DFT results

r2SCAN+rVV10 shifted to the HSE06 gap predicts that Ba6RhP2Cl3 [C2/m] has a calculated optical absorption onset relative to E_g of 0.03 eV, a direct absorption onset at α = 10 μm⁻¹ of 2.23 eV, a coefficient of direct absorption for 589 nm light of 4.7 per μm and a photovoltaic efficiency limit of a 0.5 μm film from direct optical transitions of 21.4 %. r2SCAN gives Co1 P8 W1 [P3̄1c] a K_0 of 160 GPa. r2SCAN predicts that Ca1 Cu2 Mg2 Si2 [R3̄m] has a Drude plasma energy ħΩ_p of 4.02 eV, an rms band velocity at the Fermi level of 7.27 ×10⁵ m/s, a product of electrical resistivity ρ and carrier mean free path λ of 22.5 ×10⁻¹⁶ Ω m², a minimum plasma frequency of 3.09 eV, a max. plasma freq. of 4.41 eV and a ρλ along the most favorable axis of 19.2 ×10⁻¹⁶ Ω m². r2SCAN gives In1 O8 P2 Ta1 [C2/m] a m_e*[010] of 0.69 m_0, an electron effective mass at 15° from the a axis of 3.6 m_0 and an electron effective mass in a direction tilted 15 degrees from the perpendicular to the ab plane of 6.0 m_0. r2SCAN predicts that Ca1 La1 Pd5 Si2 [P4/mmm] has a principal EFG component V_zz at the Ca site of -1.62 ×10²¹ V/m², a calcium electric field gradient (EFG) asymmetry parameter of 0.00, a magnitude of e²qQ/h at the Ca site of 1.60 MHz, a position of the highest-frequency peak in the calcium NQR spectrum of 0.343 MHz, a principal EFG component V_zz at the La site of -1.00 ×10²¹ V/m² and a lanthanum electric field gradient (EFG) asymmetry parameter of 0.00. r2SCAN gives Cu1 O9 P3 [Cc] a m(Cu) of 1.14 Bohr magnetons. r2SCAN gives As4 Ca2 Cu1 Pt3 [P4̄m2] a volume-specific absorption cross-section σ_abs/V of a small sphere in H₂O (400–700 nm) of 24 μm²/μm³ and a volume-specific absorption cross-section σ_abs/V of a small sphere in H₂O (700–1350 nm) of 5.7 μm²/μm³. r2SCAN+rVV10 gives C16H21N3 [Cc] an effective mass of electrons at an angle of 4° to the crystallographic c axis of 3.1 m_0, an electron effective mass m* along a direction tilted 4° from the reciprocal axis a* of 9.5 m_0 and a m_e*[010] of 14 m_0. r2SCAN predicts that La2 Ni1 Rh2 [Immm] has a nearest-neighbour Ni–Rh distance of 2.56 Å and a nearest-neighbour La–Rh distance of 2.89 Å. r2SCAN+rVV10 gives Au1 K1 Te2 Zn1 [Cmme] a nearest-neighbour Au–Te distance of 2.60 Å, a nearest-neighbour Zn–Te distance of 2.68 Å and a nearest-neighbour K–Te distance of 3.68 Å. r2SCAN+rVV10 gives C₁₀H₆N₂O₂ [P1̄] a nearest-neighbour C–H distance of 1.08 Å, a nearest-neighbour C–N distance of 1.16 Å, a nearest-neighbour C–O distance of 1.22 Å and a d_NN(C–C) of 1.36 Å. r2SCAN gives Mn1 Ni1 P2 Sc1 [I4̄m2] a principal EFG component V_zz at the P site of 5.04 ×10²¹ V/m² and a phosphorus electric field gradient (EFG) asymmetry parameter of 0.60. r2SCAN predicts that LaRh6GeSi3 [P-6m2] has a 4s-projected electron count per Ge site in the occupied bands of 1.3, a centroid of the occupied Ge 4s PDOS (E_F = 0) of -9.93 eV, a 4p-projected electron count per Ge site in the occupied bands of 2.7, a centroid of the occupied Ge 4p PDOS (E_F = 0) of -4.64 eV, a 3p-projected electron count per Si site in the occupied bands of 2.6 and a centroid of the occupied Si 3p PDOS (E_F = 0) of -4.14 eV. r2SCAN with spin–orbit coupling gives Mn1 Na2 Te2 [Ibam] a magnetic anisotropy constant K of 0.16 MJ/m³ and a magnetic anisotropy energy (MAE) of 0.15 meV per magnetic atom. r2SCAN predicts that Ge1 Se5 Y6 [C2/m] has a centroid of the occupied Se 4p PDOS (E_F = 0) of -5.11 eV. r2SCAN gives TaMo6 [I4/mmm] a d_NN(Mo–Mo) of 2.71 Å and a nearest-neighbour Ta–Mo distance of 2.78 Å.